Calculated properties

Compound; Space group; Case; Theory; Remark; Result
amorphous In-Ga-Zn oxide (In:Ga:Zn = 2:3:1); -; "O atom (neighbours Ga at 1.94 Å (which has 4 O), Ga at 2.00 Å (4 O), In at 2.16 Å (6 O), In at 2.52 Å (6 O); 1.98 Å from the defect) at an O vacancy (charge 0; the missing O was bonded to 1 In and 2 Ga; nearest metals In at 1.6 Å, Ga at 1.8 Å, Ga at 2.1 Å, In at 2.9 Å and In at 3.6 Å)"; r²SCAN; "such values missed their lab check; a learned potential made the glass"; "C_Q(¹⁷O) -3.26 MHz; quadrupolar asymmetry 0.84"
Al diffusion along the (11-22)[1-100] symmetric tilt grain boundary in hcp Ru; -; -; RPBE; the same calculation in r2SCAN missed its lab check; "activation energy for migration of the Al–vacancy pair on Ru sites along [11̄00] 1.81 eV; activation energy for migration of the Al–vacancy pair on Ru sites along [112̄3̄] 1.34 eV"
zinc-blende gallium monoarsenide; -; gallium-site platinum (PtGa), charge +1, spin 1, about Cs symmetry, nucleus: As with 1 Pt at 2.44 Å and 3 Ga at 2.47 to 2.48 Å, 2.44 Å from the atom with the most spin; HSE06; "the ground state is unsure; sensitive to the k-mesh; the isotropic part lacks core polarization; in a test radical the isotropic part was over 25% off the all-electron value"; "⁷⁵As hyperfine principal component A1 (ordered by increasing magnitude) 61.6 MHz; ⁷⁵As principal hyperfine coupling constant of intermediate magnitude 74.0 MHz; ⁷⁵As principal hyperfine coupling constant of largest magnitude 179 MHz"
(001)-oriented monoclinic HfO₂ after surface hydroxylation (7.6 × 10¹⁴ OH/cm² in bridging sites); -; "surface Hf atom (bonded to 6 O, and to N of the adsorbate; 1.1 Å below the adsorbate-free surface's top heavy atom) beside the adsorbed product of the step O-Hf(C5H5)(NMe2)2* + H2O → O-Hf(C5H5)(NMe2)(OH)* + HNMe2 (earlier: HfCp(NMe2)3 binds at O-H and loses NMe2 as HNMe2), surface coverage 0.95 nm⁻²"; HSE06 ΔSCF on r²SCAN+rVV10 geometries; "its lab check passed, but had no case like this; the product may have lower forms; less sure for a transition metal in a compound"; ΔBE(Hf 4f7/2) vs. the substrate peak 0.16 eV
IrAl; Pm-3m; Co migration by the vacancy mechanism, on Al's site, paired with a vacancy of Al; r²SCAN; -; "Bader atomic charge of cobalt in the transition-state configuration 0.49 e; local magnetic moment on Co in the transition state 1.95 μB; relaxation volume at the saddle point 0.1 Å³; shortest Co–Ir separation in the transition-state geometry 2.35 angstrom"
cubic diamond (carbon); -; substitutional tungsten dopant (WC), charge +1, spin 1/2, about D2d symmetry, nucleus: W with 12 C at 1.86 to 2.60 Å, part of the defect and with the most spin; HSE06; "transition-metal guests' couplings missed their lab check; much of the isotropic part may be the PAW potential's error; the PAW potential made test molecules' isotropic parts too large; the orbital term is left out, and may be large; the isotropic part lacks core polarization; in a test radical the isotropic part was over 25% off the all-electron value"; "smallest-magnitude principal value of A(¹⁸³W) -52.5 MHz; ¹⁸³W hyperfine tensor principal value of intermediate magnitude -52.5 MHz; ¹⁸³W hyperfine coupling Azz (principal component with the largest absolute value) -137 MHz"
initially bare Al(110), then modified (added O: 4.4 per nm²); -; recoil ejection of AlO from the surface, kick along the outward normal to the group AlO as a whole with ligands that it shared with its neighbours, which has 1 Al-Al, 3 Al-O and 1 O-Al bonds to the surface and whose Al lies 0.94 Å below the highest atom, 0.90 nm² cell at 0 K; r²SCAN molecular dynamics; "this method missed its lab check on differences between elements' cohesive energies; the threshold for a recoil of one of its atoms alone could be quite different"; recoil ejection threshold for Al leaving as Al₂O 11.7 eV
ligand substitution [TiO(H₂O)₅]²⁺ + C₇H₆O₃ ⇄ [Ti(C₇H₅O₃)(OH)(H₂O)₃]²⁺ + 2 H₂O in aqueous medium; -; ligand, in any protonation state: salicylate; ωB97M-V/C-PCM//B3LYP-D4 with no outer waters; not checked against measurements, and ωB97M-V/SMD's mean absolute error on binding constants is 9.3 log units; decadic logarithm of Keq at 25 °C 0.2
amorphous In-Ga-Zn oxide (In:Ga:Zn = 1:3:2); -; "In atom (with a share of the trapped electrons; neighbours O at 2.09, 2.11 and 2.25 Å; nearest metal Zn at 2.56 Å; 2.18 Å from the defect) at an O vacancy holding one H (charge -1; as H on metal; the missing O was bonded to 2 In, 1 Ga and 1 Zn; nearest metals Ga at 2.1 Å, In at 2.2 Å, Zn at 2.2 Å, In at 2.4 Å and Zn at 3.2 Å)"; LAK on r²SCAN geometries; "such values missed their lab check, which had only other elements; a learned potential made the glass; it may ionize in a larger cell; metals trap two of the electrons, and in HSE06 such forms are almost never as stable as charge +1"; "nuclear quadrupole interaction constant C_Q(¹¹⁵In) -366 MHz; quadrupolar asymmetry 0.71"
the reaction 13/2 [AlH(CH3)2]2(g) + [NiCl2]2(g) → Ni2Al3(s) + 6 Al(CH3)3(g) + 4 Al(CH3)2Cl(g) + 13/2 H2(g); -; -; ωB97M(2) with measured sublimation enthalpies and rev-vdW-DF2's formation energy of the solid; the same calculation in ωB97M-V missed its lab check; reaction enthalpy at 298 K -4.55 eV
S substituting for Si near the interface between SiO₂ and Si(001); -; at a depth of 4.0 Å in the Si from interface 1; r²SCAN; "one site in one model; the same calculation in HSE06 missed its lab check"; trap energy ET − EV for the +1/0 transition, referenced to the Si valence band 0.67 eV
F/ZrN(100) with 1.2 F atoms nm⁻² adsorbed on the originally clean surface; -; lateral cell area of 0.84 nm²; r²SCAN+rVV10; -; number of back bonds broken in the simulation cell 0
ferroelectric Pca2_1 Hf₀.₅Zr₀.₅O₂(001) film sandwiched between Ti-terminated TiN(111) electrodes under short-circuit conditions; -; 8 cation planes thick, ordered alloy, rock-salt TiN strained to fit the film, abrupt single-domain model, polarization counted from cubic fluorite, with Ru in place of the metal of the electrode's first plane at its top interface; RPBE on r²SCAN+rVV10 geometries; not checked against measurements; "polarisation-induced change in mean electron barrier Δφn (both interfaces, up state minus down state) 0.98 eV; energy of the up-polarized state relative to the down-polarized state -1.26 J/m2"
amorphous 3:1:1 indium-gallium-zinc oxide; -; In atom (bonded to 6 O at 2.05 to 2.46 Å), quenched structure 5, no defects; LAK on r²SCAN geometries; "such values missed their lab check, which had only other elements; a learned potential made the glass"; nuclear quadrupole interaction constant C_Q(¹¹⁵In) -341 MHz
S₃SeZn₄; P4̄3m, cubic; sulfur-site silicon (SiS), ordered alloy; r²SCAN; -; "shortest Si–S separation, defect charge +4 2.29 angstrom; displacement of Si from the lattice site in charge state +4 1.98 angstrom; shortest Si–S separation, defect charge +2 2.26 angstrom; displacement of Si from the lattice site in charge state +2 1.30 angstrom"
solid Cd(C8H18O4)(hfac)2 (C8H18O4 has SMILES COCCOCCOCCOC); -; molecular crystal, space group Pna2_1, Z = 4; PBE0-D4//rev-vdW-DF2; the same calculation in rev-vdW-DF2 missed its lab check on differences between like compounds; "static sublimation energy without vibrational contributions 112.9 kJ/mol; heat of sublimation at 298 K 107.3 kJ/mol; change in D4 dispersion energy on sublimation (static, gas minus crystal) 115.7 kJ/mol"